When an O atom (bonded to 1 In and 2 Ga; 2.95 Å from the defect) at an O vacancy holding one H (charge -1; as H on metal; the missing O was bonded to 3 Ga; nearest metals Ga at 1.8 Å, Ga at 1.8 Å, Ga at 2.0 Å, Ga at 3.3 Å and Ga at 3.6 Å) in non-crystalline In-Ga oxide of metal composition In:Ga = 1:5 is calculated with HSE06 on r2SCAN geometries (remark: such values missed their lab check; a learned potential made the glass; metals trap two of the electrons, and in HSE06 such forms are almost never as stable as charge +1), the ¹⁷O QCC (C_Q) is 6.20 MHz.

We ran DFT (r2SCAN) on an O atom (bonded to 3 In and 1 Zn at 2.06 to 2.25 Å) in amorphous In-Zn oxide (In:Zn = 5:1) (defect-free, quenched sample 5) (remark: such values missed their lab check; a learned potential made the glass) and found that its ¹⁷O QCC (C_Q) is -3.64 MHz and its asymmetry parameter η of the electric field gradient tensor is 0.55.

We ran HSE06 on r2SCAN geometries on an O atom (bonded to 4 In; 2.74 Å from the defect) at interstitial H (charge -1; as H on metal; nearest metals In at 1.9 Å, In at 2.0 Å, Zn at 2.9 Å, In at 3.1 Å and In at 3.1 Å) in non-crystalline In-Zn oxide of metal composition In:Zn = 2:1 (remark: such values missed their lab check; a learned potential made the glass; usually not the lowest form at this charge) and found that its ¹⁷O QCC (C_Q) is 1.73 MHz.

When an O atom (bonded to 1 In and 2 Ga; 2.55 Å from the defect) at an O vacancy with one H 3.5 Å away (charge -1; as H on metal; the missing O was bonded to 3 In and 1 Ga; the metals nearest to the vacant site are In at 1.6 Å, In at 1.8 Å, In at 2.2 Å, Zn at 3.5 Å and Ga at 3.6 Å) in amorphous InGaZnO4 is calculated with LAK on r2SCAN geometries (remark: such values missed their lab check; a learned potential made the glass; metals trap two of the electrons, and in HSE06 such forms are almost never as stable as charge +1; the sign means little, as η is near 1), the ¹⁷O QCC (C_Q) is 4.41 MHz.

When an O atom (neighbours Ga at 1.90 Å (which has 4 O), Ga at 1.94 Å (4 O), Ga at 1.98 Å (5 O); 1.47 Å from the defect) at an O vacancy (charge +2; the missing O was bonded to 4 Ga; nearest metals Ga at 2.1 Å, Ga at 2.1 Å, Ga at 2.3 Å, Ga at 2.4 Å and Ga at 3.1 Å) in Ga₂O₃ with an amorphous structure is calculated with DFT (r2SCAN) (remark: such values missed their lab check; a learned potential made the glass), the ¹⁷O QCC (C_Q) is 5.73 MHz and the asymmetry parameter η of the electric field gradient tensor is 0.58.

When an O atom (bonded to 3 In and 1 Zn at 1.99 to 2.29 Å) in amorphous In-Ga-Zn oxide (In:Ga:Zn = 2:1:3) (defect-free, quenched sample 4) is calculated with DFT (r2SCAN) (remark: such values missed their lab check; a learned potential made the glass), the ¹⁷O QCC (C_Q) is 2.54 MHz and the asymmetry parameter η of the electric field gradient tensor is 0.74.

We ran LAK on r2SCAN geometries on an O atom (bonded to 2 In and 2 Zn; 3.15 Å from the defect) (the higher in coupling of 2 such) at an O vacancy holding one H (charge -1; as H on metal; the missing O was bonded to 2 In and 1 Zn; nearest metals Zn at 1.9 Å, In at 2.1 Å, In at 2.2 Å, Zn at 2.6 Å and Zn at 2.9 Å) in non-crystalline In-Zn oxide of metal composition In:Zn = 1:3 (remark: such values missed their lab check; a learned potential made the glass; it may ionize in a larger cell; metals trap two of the electrons, and in HSE06 such forms are almost never as stable as charge +1) and found that its ¹⁷O QCC (C_Q) is 3.59 MHz.

We ran HSE06 on r2SCAN geometries on an O atom (bonded to 3 Ga; 3.11 Å from the defect) at an O vacancy holding two H (charge +2; as one H on metal and a hydroxyl; the missing O was bonded to 3 Ga; nearest metals Ga at 1.8 Å, Ga at 2.0 Å, Ga at 2.2 Å, Ga at 3.1 Å and Zn at 3.6 Å) in amorphous Ga-Zn oxide (Ga:Zn = 5:1) (remark: such values missed their lab check; a learned potential made the glass) and found that its ¹⁷O QCC (C_Q) is 4.25 MHz.